First-principles data

DFT (r2SCAN) run on orthorhombic Cu1 Pt1 Sc1 (space group Cmcm, orthorhombic) (remark: metallic, and in good metals electrons carry most of the heat) finished: electronic thermal conductivity by Wiedemann Franz at 300 K = 33 W/(m K), bulk over shear modulus = 3.06, longitudinal sound speed = 4.44 km/s, transverse sound speed = 2.12 km/s, mean sound speed = 2.38 km/s, Debye temperature = 284 K, minimum lattice thermal conductivity = 0.78 W/(m K)
r2SCAN+rVV10 run on cubic Au3 Te4 Ti1 (space group P-43m, cubic) (remark: metallic, and in good metals electrons carry most of the heat) finished: electronic thermal conductivity by Wiedemann Franz at 300 K (r2SCAN) = 5.0 W/(m K), bulk over shear modulus = 2.15, longitudinal sound speed = 2.30 km/s, transverse sound speed = 1.23 km/s, mean sound speed = 1.38 km/s, Debye temperature = 134 K, minimum lattice thermal conductivity = 0.28 W/(m K)
DFT (r2SCAN) run on hexagonal Co5 Ni1 (space group P-62m, hexagonal) (remark: metallic, and in good metals electrons carry most of the heat) finished: electronic thermal conductivity by Wiedemann Franz at 300 K (PBEsol) = 280 W/(m K), bulk over shear modulus = 2.60, longitudinal sound speed = 6.13 km/s, transverse sound speed = 3.09 km/s, mean sound speed = 3.47 km/s, Debye temperature = 470 K, minimum lattice thermal conductivity = 1.4 W/(m K)
r2SCAN+rVV10 run on rhombohedral Ba1 Pd1 Sr1 Zn1 (space group R3m, rhombohedral) (remark: metallic, and in good metals electrons carry most of the heat) finished: electronic thermal conductivity by Wiedemann Franz at 300 K (r2SCAN) = 23 W/(m K), bulk over shear modulus = 2.83, longitudinal sound speed = 2.74 km/s, transverse sound speed = 1.34 km/s, mean sound speed = 1.51 km/s, Debye temperature = 137 K, minimum lattice thermal conductivity = 0.28 W/(m K)
DFT (r2SCAN) run on rhombohedral C1 Ga1 Zr2 (space group R3m, rhombohedral) (remark: metallic, and in good metals electrons carry most of the heat) finished: electronic thermal conductivity by Wiedemann Franz at 300 K (PBEsol) = 26 W/(m K), bulk over shear modulus = 1.50, longitudinal sound speed = 6.23 km/s, transverse sound speed = 3.70 km/s, mean sound speed = 4.10 km/s, Debye temperature = 474 K, minimum lattice thermal conductivity = 1.1 W/(m K)
DFT (r2SCAN) run on rhombohedral ordered W1.5Mo1.5Al (space group R32, rhombohedral) (remark: metallic, and in good metals electrons carry most of the heat) finished: electronic thermal conductivity by Wiedemann Franz at 300 K = 29 W/(m K), bulk over shear modulus = 1.78, longitudinal sound speed = 6.01 km/s, transverse sound speed = 3.41 km/s, mean sound speed = 3.79 km/s, Debye temperature = 455 K, minimum lattice thermal conductivity = 1.2 W/(m K)
DFT (r2SCAN) run on cubic In1 Ni1 Ru1 Sc1 (space group F-43m, cubic) (remark: metallic, and in good metals electrons carry most of the heat) finished: electronic thermal conductivity by Wiedemann Franz at 300 K = 50 W/(m K), bulk over shear modulus = 2.21, longitudinal sound speed = 5.37 km/s, transverse sound speed = 2.85 km/s, mean sound speed = 3.19 km/s, Debye temperature = 379 K, minimum lattice thermal conductivity = 0.98 W/(m K)
DFT (r2SCAN) run on tetragonal Au1 Ga1 Ni2 (space group P4/mmm, tetragonal) (remark: metallic, and in good metals electrons carry most of the heat) finished: electronic thermal conductivity by Wiedemann Franz at 300 K = 23 W/(m K), bulk over shear modulus = 2.52, longitudinal sound speed = 4.79 km/s, transverse sound speed = 2.44 km/s, mean sound speed = 2.74 km/s, Debye temperature = 347 K, minimum lattice thermal conductivity = 0.98 W/(m K)